Computed values

Ga3Al5N8 [Pm] (Pm order with 50% unlike pairs) was studied in PBE0@PBE, where its calculated minimum direct band gap equals 5.284 eV.

trigonal Hg₃Zn₃S₂Se₄ [P3m1, #156] was studied in GGA-PBEsol (remark: without LO-TO splitting), where its top zone-centre optical mode equals 306 cm-1.

Within LDA, tetragonal PtPdCuGa [P4mm, #99] is found to have a V/N of 13.3 Å³/atom.

monoclinic PdTeO₃ [P2₁/m, #11] (+2% biaxial strain in the (001) plane) was studied in r2SCAN+rVV10, where its lattice parameter along the a axis equals 3.958 Å, its b lattice parameter equals 6.362 Å, its c-axis length equals 6.245 Å, its volumetric mass density equals 6.082 g cm⁻³, its avg. NN distance r_NN equals 1.929 Å and its minimum distance from Te to its nearest neighbors equals 1.889 Å.